Simulation summary

cubic Li3 Nb1 S4 [P-43m], Cu substituting for Li (CuLi), 1 in 12 by r2SCAN → lattice parameter along the a axis 6.005 Å, ⟨d⟩ from the doped site to its 4 NNs 2.351 Å